Computed values

DFT-PBEsol run on LiGaS2 [Pmn2_1], (100) slab, t_film = 9.5 Å finished: CBM depth below vacuum = 3.72 eV
DFT-PBEsol run on pyrite-type RuS2, (001) slab, t_film = 8.4 Å finished: CBM depth below vacuum = 4.24 eV
rVV10 run on MgS2 [R-3m], (11-20) slab, t_film = 7.9 Å finished: CBM depth below vacuum = 4.15 eV
DFT-PBE run on wurtzite ZnSe, (10-10) slab, t_film = 10.5 Å finished: CBM depth below vacuum = 4.04 eV; vs expt.: ZnSe (F-43m): electron affinity = 4.09 eV (300 K)
DFT (r2SCAN) run on HfPtGe2 [Pmn2_1], (100) slab, t_film = 3.8 Å finished: CBM depth below vacuum = 4.12 eV
HSEsol run on Si, (111) slab, slab thickness 9.4 Å, H-passivated finished: CBM depth below vacuum = 3.53 eV
DFT (LDA) run on CdZnTe2 [P3m1], (11-20) slab, t_film = 8.8 Å finished: CBM depth below vacuum = 3.77 eV
DFT-PBE run on Ga4AlP2As3 [I-4m2], (100) slab, t_film = 3.9 Å finished: CBM depth below vacuum = 3.72 eV
r²SCAN+rVV10 run on CuPt-ordered GaAlAs2, (11-20) slab, t_film = 4.0 Å finished: CBM depth below vacuum = 3.65 eV
HSE06@PBE run on CdSe, (110) film, ca. 9 Å thick, outermost selenium exchanged for sulfur finished: CBM depth below vacuum = 4.36 eV
HSE06@PBE run on α-LiAlO2, (11-20) slab, t_film = 4.2 Å finished: CBM depth below vacuum = 2.47 eV
DFT-PBE run on thortveitite-type Mg2As2O7 [C2/m], (110) slab, t_film = 10.3 Å finished: CBM depth below vacuum = 4.50 eV
hybrid DFT (HSE06) run on ZnGeAs2, (110) film, about 8 Å thick, with Bi for the outermost As finished: CBM depth below vacuum = 4.03 eV
HSE06@PBE run on Sb6SSe4Te4 [Cm], sheet, 1-layer (remark: doubtful) finished: CBM depth below vacuum = 4.39 eV
DFT (LDA) run on stishovite (SiO2), (001) slab, t_film = 4.0 Å finished: CBM depth below vacuum = 4.97 eV; vs expt.: SiO2 (phase not stated): electron affinity = 0.9 eV
DFT-PBEsol run on α-Ga2O3 [R-3c], (10-11) slab, t_film = 4.1 Å finished: CBM depth below vacuum = 4.78 eV; vs expt.: Ga2O3 (C2/m): electron affinity = 4 eV (approximate)